DFT results

With r²SCAN+rVV10, we obtain for Tl₆SI₄ (P4/mnc) an occupied I 5p band center relative to the valence band maximum of -1.99 eV.